DFT results

When YbAl2 [Fd-3m] is calculated with r2SCAN, the net magnetization is 0.0 μ_B/atom.
When BiTeBr [P3m1] is calculated with r2SCAN, the net magnetization is 0.0 μ_B/atom.
When CaC3 [Immm] is calculated with r2SCAN, the net magnetization is 0.0 μ_B/atom.
We ran r2SCAN+U on CaMg3Mn4O12 [Im-3] and found that its net magnetization is 0.0 μ_B/atom.
When Sc2MnGa6 [Fm-3m] is calculated with r2SCAN, the net magnetization is 0.3 μ_B/atom.
When SrNi3B2 [P6/mmm] is calculated with r2SCAN, the net magnetization is 0.0 μ_B/atom.
When Li5MnN4 [P-4m2] is calculated with r2SCAN, the net magnetization is 0.0 μ_B/atom.
When Na3HfF7 [Fmm2] is calculated with HSE06, the net magnetization is 0.0 μ_B/atom.